{"formula": "2H-MoTe2 (P63/mmc) with a substitutional F_Te density of 5.4×10²⁰ cm⁻³ (2.08% of the Te sublattice)", "case": "bulk, supercell with neutral dopants, fixed undoped r2SCAN+rVV10 lattice, Wyckoff site symmetry m, spin-orbit coupling omitted", "xc": "TASK on r2SCAN+rVV10 geometries", "remark": "not checked against measurements; another form is close in energy, and other methods may prefer it", "separation of the K conduction valley above the conduction band edge in the pristine host [eV]": 0.027, "valence-band maximum minus the K valence-valley energy, undoped host [eV]": 0.040, "doping-induced change in the K valence valley depth beneath the valence band top [eV]": 0.017}
{"formula": "2H-MoTe2 (P63/mmc) with a substitutional Tc_Mo density of 5.4×10²⁰ cm⁻³ (4.17% of the Mo sublattice)", "case": "bulk layered, fixed cell of the undoped crystal (r2SCAN+rVV10), periodic neutral dopants, C2v site, SOC excluded", "xc": "TASK on r2SCAN+rVV10 geometries", "remark": "not checked against measurements; another form is close in energy, and other methods may prefer it", "separation of the K conduction valley above the conduction band edge in the pristine host [eV]": 0.027, "change in the K-point conduction valley energy measured from the band edge due to doping [eV]": 0.017, "valence-band maximum minus the K valence-valley energy, undoped host [eV]": 0.040, "doping-induced change in the K valence valley depth beneath the valence band top [eV]": -0.007}
{"formula": "2H-MoTe2 (P63/mmc) with a substitutional Br_Te density of 4.1×10²⁰ cm⁻³ (1.56% of the Te sublattice)", "case": "bulk layered host, neutral dopants in periodic supercell geometry, lattice held at undoped r2SCAN+rVV10 values, site sym. 3m, w/o SOC", "xc": "TASK on r2SCAN+rVV10 geometries", "remark": "not checked against measurements; another form is close in energy, and other methods may prefer it", "separation of the K conduction valley above the conduction band edge in the pristine host [eV]": 0.027, "valence-band maximum minus the K valence-valley energy, undoped host [eV]": 0.038, "doping-induced change in the K valence valley depth beneath the valence band top [eV]": 0.000}